We ran r2SCAN+U+rVV10 on Cs2CoCl4 [Pnma] and found that its modulus of elasticity in shear is 7.7 GPa, its Young's modulus is 20.0 GPa, its Poisson ratio (ν) is 0.30, its mass density is 3.44 g/cc, its bulk modulus B is 16.2 GPa and its universal anisotropy index (5G_V/GR + KV/KR − 6) is 0.22. Experiment gives it a density of 3.34 g/cm³ (K2SO4 type, electron diffraction) and a bulk modulus of 17 GPa.